DFT (LDA) gives the (111) surface of L12 PdAu3 (space group Pm-3m) (9.3 Å film) (remark: doubtful) a density of electronic states g(E) within roughly 0.2 eV on either side of the Fermi level of 0.405 states/eV per atom.